TiMoSe4 (space group Cm, #8), nanosheet, 3L; rVV10; work function 5.7 eV
Ga2Al3BN6 (space group R3, #146), neutral point defect Al_B, 48-atom simulation cell, with respect to the elemental phases; DFT-r2SCAN; formation energy -1.8 eV
FeMn2S4 (space group Cm), neutral S vacancy (site 2 of 3), 28-atom cell; DFT-PBEsol; density of states within about 0.4 eV of the Fermi level 0.722 states/eV per atom; spin polarisation near the Fermi level -2.65 %; net spin moment of the cell 0.914 μB; largest spin moment on one atom 3.892 μB
BaLaAgS3 (space group Cmcm), Bi substituting for S (5-fold site), 1 in 18; SevenNet-l3i5 (machine-learned potential); substitution energy 2.9 eV